TaMo₂C(112̄0) surface (P6₃/mmc), t_film = 4.5 Å | optB88-vdW (remark: doubtful: it includes the strain energy of another functional's geometry) | E_surf 2.86 J/m^2
Co₂Pt₂Cu(010) surface (Imm2), t_film = 7.2 Å | EAM (force field) | E_surf 2.35 J/m^2
Nb2VAu2 (I4/mmm), (001) surface, 7.6 Å film | HSE (remark: doubtful: it includes the strain energy of another functional's geometry) | E_surf 1.61 J/m^2
Sc₆PtTe₂(101̄0) surface (P6̄2m), t_film = 6.7 Å | HSE (remark: doubtful: it includes the strain energy of another functional's geometry) | E_surf 0.81 J/m^2
ordered Hg₀.₂Zn₀.₈Te(100) surface (I4̄m2), t_film = 6.5 Å | PET-MAD-S 1.6+D3(BJ) (machine-learned potential) | E_surf 0.46 J/m^2
Zn₂Ge₃O₈(100) surface (C2/m), t_film = 9.6 Å | r²SCAN | E_surf 0.59 J/m^2
Nb2NiGe2 (C2/m), (001) surface, 8.2 Å film | PET-OMat-S (machine-learned potential) | E_surf 1.70 J/m^2
Sc₂Zr₃Ni₂(110) surface (C2/m), t_film = 9.3 Å | HISS (remark: doubtful: it includes the strain energy of another functional's geometry) | E_surf 1.76 J/m^2
V₃GaC(110) surface (Cmcm), t_film = 8.5 Å | MACE-MPA-0 (machine-learned potential) | E_surf 2.69 J/m^2
SrCaSi(110) surface (F4̄3m), t_film = 7.8 Å | HSE | E_surf 0.69 J/m^2
TiBi4 (C2/c), (001) surface, 4.5 Å film | r2SCAN+SOC (remark: doubtful: it includes the strain energy of another functional's geometry) | E_surf 0.43 J/m^2
Pd₇AlGe₂(100) surface (I4/mmm), t_film = 4.0 Å | HISS (remark: doubtful: it includes the strain energy of another functional's geometry) | E_surf 1.29 J/m^2
ordered Cd₀.₂₅Zn₀.₇₅S(100) surface (Pmn2₁), t_film = 9.6 Å | PBEsol+U (remark: doubtful: it includes the strain energy of another functional's geometry) | E_surf 0.45 J/m^2
KTbS₂(112̄0) surface (R3̄m), t_film = 8.0 Å | GGA-PBEsol (remark: doubtful: the run may have ended in a false, metastable or unconverged electronic or spin state) | E_surf 0.74 J/m^2
ZrPbO4 (I41md), (110) surface, 9.8 Å film | HSE | E_surf 1.05 J/m^2
Ca₃STe₂(112̄0) surface (P3̄m1), t_film = 6.4 Å | HSE | E_surf 0.72 J/m^2
LaPdCuSn₂(010) surface (P2₁/m), t_film = 8.9 Å | r2SCAN+SOC (remark: doubtful: it includes the strain energy of another functional's geometry) | E_surf 1.05 J/m^2
RbZnP(112̄0) surface (P6̄m2), t_film = 10.1 Å | r2SCAN+D3(BJ) | E_surf 0.61 J/m^2
RbCrSe2 (R3m), (11-20) surface, 3.8 Å film | r2SCAN+SOC | E_surf 0.30 J/m^2
hexagonal close-packed Sn(112̄0) surface, t_film = 8.4 Å | PET-MAD-S 1.6 (machine-learned potential) | E_surf 0.31 J/m^2; vs experiment: Sn (I41/amd): mean surface energy = 0.68 J/m² (polycrystal)
Y₂Ni₆B(111) surface (Fm3̄m), t_film = 13.4 Å | MACE-MPA-0 (machine-learned potential) | E_surf 1.35 J/m^2
Au₂Ag₃Zn₆(001) surface (C2/m), t_film = 10.0 Å | r2SCAN+SOC (remark: doubtful: it includes the strain energy of another functional's geometry) | E_surf 0.92 J/m^2
ZrMoO₄(110) surface (I4₁/amd), t_film = 7.0 Å | TM (remark: doubtful: it includes the strain energy of another functional's geometry) | E_surf 1.52 J/m^2
Fe₃PtNi₂(100) surface (Cmmm), t_film = 7.2 Å | EAM (force field) | E_surf 2.11 J/m^2